When a neutral vacancy on the S sublattice (site 2 of 2) in ordered CdS0.75Se0.25 (P-4m2, tetragonal) (32-atom cell) is calculated with r²SCAN, the avg. 1NN radial relaxation around the defect (+ outward, − inward) is -0.257 angstrom and the maximum host-atom displacement is 0.732 angstrom. We ran PBE0 on KIBr6 (P-1, triclinic) and found that its theoretical largest energy gap near the Fermi level is 3.472 eV and its theoretical HOMO-LUMO gap is 3.472 eV.